Computed values

When the B step (close-packed, with a triangular microfacet) on the (111) surface of Rh in Fm-3m (unreconstructed, one layer high, from the vicinal (331) surface with terraces 5.4 Å wide) is calculated with RPBE on rescaled PBEsol geometries (remark: the same calculation in r2SCAN+rVV10 missed its lab check), the step formation energy per period is 414 meV and the step formation energy per length is 152.3 meV/Å.
When an O atom (bonded to 2 In and 2 Zn at 1.95 to 2.13 Å) in amorphous 1:1:2 indium-gallium-zinc oxide (quenched sample no. 1, free of defects) is calculated with LAK on r²SCAN geometries (remark: such values missed their lab check; a learned potential made the glass), the quadrupole coupling C_Q of ¹⁷O is 1.93 MHz.